Calculated properties

Crystal	System	Method	Remark	Result
Mo(CO)4 bound to the (001) face of β-Mo2N terminated by both molybdenum and nitrogen	-	RPBE//rev-vdW-DF2	the same calculation in rev-vdW-DF2 missed its lab check; a bond is so stretched that an adsorbate may be little more than its pieces; a ligand is bound by another atom than usual	formation energy (against Mo(s), CH4(g), H2O(g) and H2(g)) 7.18 eV
SiF2I/RhSi(011) (MnP-type, Si-terminated, axes b < a < c)	-	optB88-vdW//rev-vdW-DF2	the same calculation in rev-vdW-DF2 missed its lab check; some starts fell apart, so it may be short-lived	formation energy (against HF(g), SiH4(g), HI(g) and H2(g)) -4.68 eV
single F-for-O substitution in an amorphous InGaZnO4 model obtained by cooling at 270 K ps⁻¹	at an O site originally bonded to Ga at 1.88 Å, In at 2.08 Å, Zn at 2.28 Å, In at 2.36 Å, Fermi level at the conduction band minimum, against ½F2 and ½O2	HISS	a learned potential made the glass; not checked against measurements; one site in one model	formation energy (charge +1) -0.47 eV
SiHF adsorbed on Ir(211)	-	r2SCAN+rVV10//rev-vdW-DF2	the same calculation in rev-vdW-DF2 missed its lab check; some starts fell apart, so it may be short-lived	formation energy (against HF(g), SiH4(g) and H2(g)) -3.46 eV
nitrogen incorporated in place of oxygen in an amorphous In-Ga-O network (In-to-Ga ratio of 1 to 2)	at an O site originally bonded to Ga at 1.88 Å, Ga at 1.91 Å, Ga at 1.95 Å, Fermi level at the conduction band minimum, against ½N2 and ½O2	HSE	a learned potential made the glass; not checked against measurements, and a related check on crystals missed; one site in one model	formation energy (charge +1) 5.47 eV; formation energy (charge -1) 3.29 eV
Ir(C2H5)(CO)3 adsorbed on Al/Ir-terminated IrAl(110)	-	optB88-vdW//rev-vdW-DF2	the same calculation in rev-vdW-DF2 missed its lab check	formation energy (against Ir(s), CH4(g), H2O(g) and H2(g)) 4.59 eV
adsorbed CH2CH on Si-terminated C54-TiSi2(111)	-	rev-vdW-DF2	this method missed its lab check	formation energy (against CH4(g) and H2(g)) 1.76 eV
H adatom on Ru(0001) precovered with 5.9 O atoms per nm²	1.02 nm² cell	r2SCAN+rVV10//rev-vdW-DF2	the same calculation in rev-vdW-DF2 missed its lab check on clean surfaces	formation energy (against H2(g)) -0.40 eV; change in adsorption energy from the clean surface (positive if weaker) 0.33 eV
amidinate species NiO(Me-amd) adsorbed on a (111)-oriented nickel surface	Me-amd: N,N'-dimethylacetamidinate	rev-vdW-DF2	this method missed its lab check	formation energy (against Ni(s), CH4(g), NH3(g), H2O(g) and H2(g)) 3.85 eV
adsorbed CH2 on Al/Rh-terminated RhAl(110)	-	rev-vdW-DF2	this method missed its lab check	formation energy (against CH4(g) and H2(g)) 1.28 eV
atomic H adsorbed on Si-terminated tetragonal MoSi2(112) precovered with 4.8 Si per nm²	1.24 nm² cell	RPBE//rev-vdW-DF2	the same calculation in rev-vdW-DF2 missed its lab check on clean surfaces	formation energy (against H2(g)) -0.42 eV; change in adsorption energy from the clean surface (positive if weaker) 0.05 eV
adsorbed CH3CH(CH3)NC(CH3)NC(CH2)CH3 on Co/Si-terminated CoSi(100)	-	optB88-vdW//rev-vdW-DF2	the same calculation in rev-vdW-DF2 missed its lab check	formation energy (against CH4(g), NH3(g) and H2(g)) 4.93 eV
MoO(C6H6) adsorbed on Mo(321)	-	RPBE//rev-vdW-DF2	the same calculation in rev-vdW-DF2 missed its lab check	formation energy (against Mo(s), CH4(g), H2O(g) and H2(g)) 4.82 eV
molecule of O2 occupying an interstice in an amorphous oxide of Ga and Zn in the atomic ratio 5:1	at a site beside a void where it rests at charge 0 as a triplet O2 molecule, with O bonded to no metal, and O bonded to no metal, Fermi level at the conduction band minimum, against O2 gas	r²SCAN	a learned potential made the glass; not checked against measurements, and a related check on crystals missed; without dispersion; one site in one model	formation energy (charge 0) 0.60 eV; formation energy (charge -1) -0.21 eV; formation energy (charge -2) -0.57 eV
Al(EtCp)Cl adsorbed on Al/Co-terminated CoAl(110)	-	r2SCAN+rVV10//rev-vdW-DF2	the same calculation in rev-vdW-DF2 missed its lab check; the slab's lower magnetic state isn't used	formation energy (against Al(s), CH4(g), HCl(g) and H2(g)) 3.32 eV
C2H5 on Co(0001)	-	optB88-vdW//rev-vdW-DF2	the same calculation in rev-vdW-DF2 missed its lab check	formation energy (against CH4(g) and H2(g)) 1.09 eV